Compound & Case & Functional & Remark & Energy relative to the preferred form with site symmetry -3 [eV] & Mean radius R$_{1}$ of the first coordination shell of Mo [Å] & Length of the shortest bond to molybdenum [Å] & Maximum nearest-neighbour distance of Mo [Å] & off-centre displacement of molybdenum [Å] & Magnetic moment per dopant atom [μB] \\
\hline
In$_{2}$O$_{3}$ (cubic, Ia-3) with 6.25% Mo occupancy of the In sublattice (1.9×10²¹ cm⁻³) & periodic array of neutral dopants, site beside 6 O, at the undoped r2SCAN lattice, a competing form, moved to the site beside 6 O, site symmetry 2 & r2SCAN & not checked against measurements & 0.22 & 2.069 & 2.013 & 2.175 & 0.04 & 2.04 \\